Simulation summary

HSE06 predicts that a Sc-for-Hf substitution adjacent to a Li interstitial defect in m-HfO<sub>2</sub> (charge +1, spin 1/2, about C1 symmetry, nucleus: O with 3 Hf at 2.04 to 2.16 Å, 2.73 Å from the atom with the most spin) has a smallest-magnitude principal value of the ¹⁷O hyperfine tensor of 0.11 MHz, a principal component of A(¹⁷O) with the second-largest magnitude of 0.26 MHz, a principal component of A(¹⁷O) with the largest absolute value of -31.1 MHz and a core-polarization contribution to the ¹⁷O isotropic hyperfine coupling constant of 8.75 MHz.
HSE06 predicts that a Cd-for-Ga substitution in β-Ga<sub>2</sub>O<sub>3</sub> (charge +1, spin 1, on the Ga site with 6 O at a mean 2.00 Å, about Cs symmetry, nucleus: O with 3 Ga at 1.89 to 2.13 Å and 1 Cd at 2.13 Å, 2.99 Å from the atom with the most spin) has a smallest-magnitude principal value of the ¹⁷O hyperfine tensor of 5.83 MHz, a principal component of A(¹⁷O) with the second-largest magnitude of 6.00 MHz, a principal component of A(¹⁷O) with the largest absolute value of -60.2 MHz and a core-polarization contribution to the ¹⁷O isotropic hyperfine coupling constant of 19.0 MHz.
HSE06 gives Rh on Al's site in α-Al2O3 (R-3c) (charge +1, spin 1/2, about C1 symmetry, nucleus: O with 3 Al at 1.89 to 2.05 Å and 1 Rh at 1.97 Å, 1.97 Å from the atom with the most spin) a smallest-magnitude principal value of the ¹⁷O hyperfine tensor of 2.53 MHz, a principal component of A(¹⁷O) with the second-largest magnitude of 4.59 MHz, a principal component of A(¹⁷O) with the largest absolute value of -14.8 MHz and a core-polarization contribution to the ¹⁷O isotropic hyperfine coupling constant of 3.31 MHz.
HSE06 predicts that Nb on Zr's site next to Sr on Zr's site in monoclinic ZrO2 (P21/c) (charge 0, spin 1/2, about C1 symmetry, nucleus: O with 1 O at 2.09 Å and 4 Zr at 2.21 to 2.48 Å, 2.09 Å from the atom with the most spin) (remark: this charge is never the stable one) has a smallest-magnitude principal value of the ¹⁷O hyperfine tensor of -7.14 MHz, a principal component of A(¹⁷O) with the second-largest magnitude of -8.23 MHz, a principal component of A(¹⁷O) with the largest absolute value of -220 MHz and a core-polarization contribution to the ¹⁷O isotropic hyperfine coupling constant of 61.1 MHz.